Formula; Space group; Theory; Volumetric mass density [g/cc]; E_compound − E_competing phases [meV atom⁻¹]; Cohesion energy [eV atom⁻¹]; DOS at the Fermi level [per eV per atom]
Sn3Cu7S10; C2; GGA-PBE; 4.60; 4; 3.58; 0.30